Calculations on Sb_Ta in cubic TaC (Fm-3m, cubic) with optB86b-vdW on r2SCAN geometries (remark: not checked against measurements) yield a Sb impurity formation energy, referenced to bulk Sb and bulk Ta of 6.29 eV.

Calculations on a C atom (bonded to O and 2 C) of intact adsorbed hexafluoroacetylacetone (enol) on bare InP(110) (coverage 0.68 per nm²) with HSE06 ΔSCF on r2SCAN+rVV10 geometries (remark: not checked against measurements) yield a ΔEB(C 1s) vs. C bonded to O and 2 C in Hhfac(g) (heavy-neighbor distances 1.23, 1.43 and 1.54 Å) of -3.57 eV.

With PBEsol on HSE06 geometries, we obtain for a Sn_Hf-Li_i pair in monoclinic HfO2 (P21/c, monoclinic) (charge 0, spin 1/2, about C1 symmetry, nucleus: Hf with 7 O at 2.03 to 2.27 Å, 3.94 Å from the atom with the most spin) (remark: this charge is never the stable one; the isotropic part lacks core polarization) an A_iso(¹⁷⁷Hf) of 10.1 MHz and a ¹⁷⁷Hf anisotropic hyperfine parameter b (A∥ = a + 2b) of 0.82 MHz.

Calculations on F on C's site next to interstitial F in 4H-SiC (P63mc) (on the quasi-cubic site of C, net spin 0 μB at charge +2 and 1 μB at charge +1) with hybrid DFT (HSE06) yield a generalised configuration coordinate offset ΔQ between the +2 and +1 charge states of 0.50 amu^½ Å and a maximum ionic displacement between the +2 and +1 charge states of 0.03 Å.

Calculations on the reaction Rh(CH2CHCH2)(CO)2* → Rh(CH2CCH2)(CO)2* + H* on Si-terminated MnP-type RhSi(011) (axes b < a < c) precovered with 12.6 H per nm² (1.58 nm² cell) with harmonic transition-state theory on optB88-vdW//rev-vdW-DF2 (remark: the same calculation in rev-vdW-DF2 missed its lab check on clean surfaces' barriers; the layer rearranges into a higher form than its reference, and a lower one may exist; the barrier may be too low, as DFT didn't follow the whole path; may be too fast, as any rise to the separated fragments isn't counted) yield a log10 k_fwd (s⁻¹) at 200 °C of -5.9, a log10 k_fwd (s⁻¹) at 300 °C of -2.4, a log10 k_fwd (s⁻¹) at 400 °C of 0.0 and a base-10 logarithm of the reaction probability per incident gas molecule at 300 °C, if not blocked by the layer of -10.4.

With HSE06 on r2SCAN geometries, we obtain for an O atom (bonded to 3 Ga; 2.90 Å from the defect) at an O vacancy (charge +2; the missing O was bonded to 3 Ga; nearest metals Ga at 1.7 Å, Ga at 2.1 Å, Ga at 2.8 Å, Ga at 3.1 Å and Ga at 3.6 Å) in Ga2O3 in the amorphous phase (remark: such values missed their lab check; a learned potential made the glass; includes a lasting rearrangement of the glass) a C_Q(¹⁷O) of 4.52 MHz.

With DFT (r2SCAN), we obtain for an O atom (bonded to 1 In and 3 Zn; 2.25 Å from the defect) at an O vacancy holding one H (charge -1; as H on metal; the missing O was bonded to 4 In; nearest metals In at 1.5 Å, In at 2.1 Å, In at 2.2 Å, In at 2.5 Å and Zn at 3.7 Å) in a-In–Ga–Zn–O with cation ratio In:Ga:Zn = 5:1:6 (remark: such values missed their lab check; a learned potential made the glass; it may ionize in a larger cell; metals trap two of the electrons, and in HSE06 such forms are almost never as stable as charge +1) a C_Q(¹⁷O) of -2.13 MHz and an asymmetry parameter of the nuclear quadrupole interaction of 0.54.

Calculations on a single Cu adatom at an A step (with a square microfacet) of Os(0001) with transition-state theory on PBEsol with r2SCAN+rVV10's prefactor (remark: the same calculation in r2SCAN+rVV10 missed its lab check on barriers; only a scale, as the barrier is under 3 kT) yield a terrace diffusion hop rate per path at 400 °C of 1.4e+11 s⁻¹.

With r2SCAN ΔSCF on r2SCAN+rVV10 geometries, we obtain for a surface Si atom (bonded to Si and 4 Ti, and to Ti of the adsorbate; level with the adsorbate-free surface's top heavy atom; one of 2 alike) beside intact adsorbed TiI4 on pristine C54 TiSi2(001) (coverage 0.64 per nm²) (remark: its lab check passed, but had no case like this; the thin slab distorts; the surface is metastable, as it has a lower form; partly dissociated, with a bond stretched by over 18%) a Si 2p3/2 BE (vs. EF, one-point calibration to experiment) of 99.06 eV, a Si 2p3/2 chemical shift referenced to the substrate's own Si 2p3/2 line of 0.08 eV, an initial-state Si 2p3/2 chemical shift referenced to the substrate signal of 0.10 eV and a relaxation contribution to the Si 2p3/2 chemical shift with respect to the substrate peak of -0.02 eV.

With r2SCAN ΔSCF on r2SCAN+rVV10 geometries, we obtain for a C atom (in a molecule with no bond to the surface; bonded to 3 H and C; one of 4 alike) of intact adsorbed Zr(NEtMe)4 on α-cristobalite SiO2(101) surface with 2.4 OSi(CH3)3 and 2.4 OH groups per nm² (coverage 0.61 per nm²) (remark: its lab check passed, but had no case like this; one of several forms of this termination) a binding energy Eb of the carbon 1s level with respect to the vacuum level of the surface without adsorbates (calibrated to one measured line) of 289.49 eV.

Calculations on the reaction Si-O + HCl → Si-Cl + H-O of one molecule with one Si-O bond in MgSiO3 glass (at one 1.63 Å bond picked for a low transition state, with the attacked Si bonded to 4 O, and the leaving O to 1 Si and 2 Mg at angles of 113° and 127° to the bond) with r2SCAN+rVV10 (remark: a learned potential made the glass; other bonds change too; the molecule falls apart with no barrier; the attacked bond doesn't fully break) yield a ZPE(products) − ZPE(free reactant molecule) − ZPE(empty glass) of 0.16 eV.

Calculations on the cleavage of the In–N bond by HF in water for the InF2(H2O)-NHIn(OH)2(H2O) cluster model of InN (3 further explicit waters, etchant at 1 mol/L, a path on which the metal first binds the new group) with PBE0-D3(BJ)/SMD//B3LYP-D4 (remark: this method missed its lab check; includes the metal's uptake of water; the metal may hold too few waters; forms with a further bridge, which can be much lower, were left out) yield a free energy of the pre-reaction complex with respect to the isolated reactants at 25 °C of -54.2 kJ/mol, a first transition-state free energy referenced to the reactants at infinite separation (indium–fluorine bond formation, 25 °C) of -21.2 kJ/mol, a Gibbs free energy change from the separated reactants to the bond-intact intermediate bearing a new non-water ligand on the metal center at 25 °C of -66.6 kJ/mol, a Gibbs free energy of TS2 (In–N bond cleavage with 2 H transfers) relative to the separated reactants at 25 °C of 3.9 kJ/mol and a Gibbs free energy change from the separated reactants to the product complex at 25 °C of -71.7 kJ/mol.

Calculations on a Ga atom (bonded to 4 O; 2.35 Å from the defect) at an O vacancy holding two H (charge +2; as one H on metal and a hydroxyl; the missing O was bonded to 2 In and 1 Ga; nearest metals Ga at 1.9 Å, In at 2.3 Å, In at 2.4 Å, In at 3.4 Å and Ga at 3.5 Å) in a-In-Ga-O (cation ratio In:Ga = 1:2) with HSE06 on r2SCAN geometries (remark: such values missed their lab check; a learned potential made the glass; includes a lasting rearrangement of the glass; the sign means little, as η is near 1) yield a gallium-71 quadrupolar coupling C_Q of -17.3 MHz.

Calculations on a B_Si-Si_Hf pair in tetragonal HfSiO4 (I41/amd, tetragonal) (charge 0, spin 1/2, about C1 symmetry, nucleus: O with 1 Si at 1.59 Å and 1 Hf at 2.00 Å, 2.12 Å from the atom with the most spin) with DD-PBE0 on HSE06 geometries (remark: a lower, rearranged state exists) yield an isotropic ¹⁷O HFCC of -81.5 MHz, an electron–nuclear dipolar coupling constant T for ¹⁷O (A∥ = A_iso + 2T) of -40.4 MHz, a nuclear quadrupole coupling constant of ¹⁷O of 3.69 MHz and a ∫(ρ↑ − ρ↓) dV over the atom's Voronoi cell of 0.233 electrons.

Calculations on a bilayer of GaSe-type Ga2SSe (S-Ga-Ga-Se from the bottom) sliding from AbbA BaaB to AbbA CbbC stacking (sites lettered from the bottom, anions in capitals) with r2SCAN+rVV10 yield an in-plane lattice constant held at the single-layer value of 3.664 Å.

Calculations on an O atom (bonded to 1 In and 3 Zn; 2.54 Å from the defect) at an O vacancy holding two H (charge +2; as one H on metal and a hydroxyl; the missing O was bonded to 2 In and 2 Zn; nearest metals In at 2.1 Å, In at 2.1 Å, Zn at 2.2 Å, Zn at 2.5 Å and Ga at 3.4 Å) in amorphous InGaZnO4 cooled from the melt at 3 K/ps with LAK on r2SCAN geometries (remark: such values missed their lab check; a learned potential made the glass) yield a C_Q(¹⁷O) of 2.73 MHz.